{"compound": "MoB-type tungsten monoboride", "system": "(110) facet, 6.6 Å thick layer", "method": "DFT-r2SCAN", "density of states N(E) averaged over approximately EF ± 0.4 eV [states/eV per atom]": 0.412}
{"compound": "VFe2Al", "space_group": "Fm-3m", "system": "Zn substituting for Fe, 1 in 16", "method": "DFT-PBEsol", "density of states N(E) averaged over approximately EF ± 0.4 eV [states/eV per atom]": 0.376}
{"compound": "Hf₂Zr₃NbN₆", "space_group": "P3m1", "system": "vanadium substituting for Nb, substitution level 1/4", "method": "DFT-PBEsol", "density of states N(E) averaged over approximately EF ± 0.4 eV [states/eV per atom]": 0.300}
{"compound": "hexagonal hafnium diboride", "method": "DFT-PBEsol", "density of states N(E) averaged over approximately EF ± 0.4 eV [states/eV per atom]": 0.088, "Drude plasma energy ħω_p averaged over directions [eV]": 4.760, "ωp (basal plane) [eV]": 4.835, "c-axis Drude plasma frequency [eV]": 4.606, "bulk resistivity × MFP, directional mean [10⁻¹⁶ Ω m²]": 21.50, "ρλ perpendicular to the c-axis [10⁻¹⁶ Ω m²]": 20.85}
{"compound": "Zr₃CN₂", "space_group": "I4/mmm", "system": "O substituting for N, 10% O doping", "method": "DFT-r2SCAN", "density of states N(E) averaged over approximately EF ± 0.4 eV [states/eV per atom]": 0.243}
{"compound": "NiAs-type chromium monotelluride", "system": "(11-20) facet, 8.1 Å thick layer", "method": "DFT (LDA)", "density of states N(E) averaged over approximately EF ± 0.4 eV [states/eV per atom]": 0.779, "spin polarization near the Fermi level [%]": 28.28, "highest spin moment of any atom [Bohr magnetons]": 3.430}
{"compound": "WHfS₂Te₂", "space_group": "P-6m2", "system": "Bi substituting for Te, substitution level 1/8", "method": "PBE+D3(BJ)", "density of states N(E) averaged over approximately EF ± 0.4 eV [states/eV per atom]": 0.381}
{"compound": "Ir₃SnO₈", "space_group": "P2/m", "method": "DFT-PBE", "density of states N(E) averaged over approximately EF ± 0.4 eV [states/eV per atom]": 0.414}
{"compound": "RhPt", "space_group": "R-3m", "system": "neutral Pt monovacancy, 32-atom host supercell", "method": "DFT-PBEsol", "density of states N(E) averaged over approximately EF ± 0.4 eV [states/eV per atom]": 1.519}
{"compound": "Ag₂Ta₂S₃Te₃", "space_group": "Amm2", "method": "r2SCAN+rVV10", "density of states N(E) averaged over approximately EF ± 0.4 eV [states/eV per atom]": 0.154}
{"compound": "SrPd₅", "space_group": "P6/mmm", "method": "DFT-r2SCAN", "density of states N(E) averaged over approximately EF ± 0.4 eV [states/eV per atom]": 0.814}
{"compound": "Sn₂S₂SeTe", "space_group": "P1", "method": "DFT-r2SCAN", "remark": "doubtful: the average over energy may be far from the value at the Fermi level itself, and can even change the other way", "density of states N(E) averaged over approximately EF ± 0.4 eV [states/eV per atom]": 0.102}